DFT results

When full-Heusler TiFe2Ge (space group Fm-3m) is calculated with PET-OMat-S (machine-learned potential), the incompressibility is 206 GPa. When B1 Ce1 Ir3 (space group Pm-3m) is calculated with PBEsol, the incompressibility is 241 GPa.